| formula | system | functional | remark | segregation energy E_seg (zero: solute substituting in bulk NiSi2, negative: bound) [eV] |
|---|---|---|---|---|
| Ru substituting for Si at the Σ5 (310)[001] symmetric tilt grain boundary in fluorite NiSi2 | substituting for Si 1.1 Å from the boundary plane, one solute atom per 0.92 nm² | r2SCAN | not checked against measurements | 0.31 |